Simulation summary

ordered Sr0.5Ca0.5I2 (No. 10); rVV10; lowest zone-center optical phonon frequency (negative if imaginary) 37.74 1/cm
In5NAs3Sb (No. 160), under 1 GPa; r2SCAN meta-GGA; lowest zone-center optical phonon frequency (negative if imaginary) 27.25 1/cm
VO2At (No. 63); rVV10; lowest zone-center optical phonon frequency (negative if imaginary) 19.11 1/cm
Zn2CdHgS3Se (No. 38); Stillinger-Weber (force field); lowest zone-center optical phonon frequency (negative if imaginary) 59.46 1/cm